r2SCAN gives Y2ZrNiCu2Al3 [Amm2] a formation enthalpy of -0.5 eV per atom.

r2SCAN+rVV10 gives KMgIrCl6 [P-31c] a V/N of 26 Å3/atom.

r2SCAN gives HfNb2In [P4/mmm] a density of states at the Fermi energy including spin-orbit interaction of 0.98 per eV per atom.

r2SCAN gives LiPSe2 [Cc] a me* of 0.44 m0.

r2SCAN gives Ir₂NiMn [P4/mmm] a magnetic moment of 0.8 Bohr magnetons per atom.

r2SCAN predicts that Nb₄TaSe₂S₂ [C2/m] has a first-neighbor distance r(Nb–S) of 2.48 angstrom, a first-neighbor distance r(Nb–Se) of 2.63 angstrom and a first-neighbor distance r(Ta–S) of 2.71 angstrom.

r2SCAN predicts that Nb4SnB2P [P-6m2] has a reflectivity (450 nm) of 48 %, a reflectivity (550 nm) of 50 %, a reflectivity (633 nm) of 54 % and a reflectivity (650 nm) of 53 %.

r2SCAN predicts that Tl2SrV2O7 [R32] has a valence-band separation Ev1 − Ev2 of 1.08 eV.

r2SCAN gives RhNiFe₂ [Pmmm] a V/N of 12 Å3/atom.

r2SCAN+rVV10 gives GeAsSe [C2/m] an in-plane effective electron mass m*e,∥ of 0.36 m0, a density-of-states mass of conduction electrons of 1.6 m0, an effective conduction band density of states (300 K) of 5e+19 per cm³, an energy separation between the two lowest conduction bands of 0.69 eV, a hole effective mass of 0.49 m0 and a hole eff. mass (in-plane) of 0.36 m0.

r2SCAN predicts that RhRu₅ [Amm2] has a plasma frequency of 6.92 eV, a √⟨v_F²⟩ of 5.79 ×10⁵ m/s, a product of electrical resistivity ρ and carrier mean free path λ of 6.32 ×10⁻¹⁶ Ω m², a ħω_p,min of 5.80 eV, a maximum plasma energy ħω_p of 7.77 eV and a resistivity–mean free path product along the best axis of 5.27 ×10⁻¹⁶ Ω m².

r2SCAN gives LaPtAgSn2 [P4/nmm] an elastic stiffness C11 of 146 GPa, an elastic stiffness C12 of 51.5 GPa, an elastic stiffness C13 of 83.0 GPa, an elastic stiffness C33 of 131 GPa, an elastic stiffness C44 of 34.4 GPa and an elastic stiffness C66 of 31.5 GPa.

r2SCAN predicts that Pr2WN4 [Fddd] has a valence-band separation Ev1 − Ev2 of 0.00 eV.

r2SCAN gives Rb₂MoI₆O₁₈ [R3̄] an electric field gradient Vzz at Rb of 4.11 ×10²¹ V/m², an asymmetry parameter of the electric field gradient at Rb of 0.00, a modulus of the rubidium nuclear quadrupole coupling e²Qq/h of 13.3 MHz, a highest NQR transition frequency for Rb of 6.63 MHz, an electric field gradient Vzz at Mo of 14.5 ×10²¹ V/m² and an asymmetry parameter of the electric field gradient at Mo of 0.00.

r2SCAN+rVV10 shifted to the HSE06 gap predicts that C₁₂H₈CdN₄O₂ [P2₁/c] has a photon energy at which the direct absorption coefficient reaches 1 μm⁻¹ of 2.98 eV, a calculated blueshift of the absorption onset from the bandgap of 0.01 eV, a photon energy at which the direct absorption coefficient reaches 10 μm⁻¹ of 3.08 eV, a direct-transition absorption coefficient α(589 nm) of 0.00 per μm and an ideal PCE at 0.5 μm absorber thickness (direct transitions only) of 4.7 %.

r2SCAN gives Zn₃PtBa₄ [Pmm2] a colour parameter L* of 78, an a* (CIELAB colour) of -2, a yellowness (b*) of 19 and a C*ab of 19.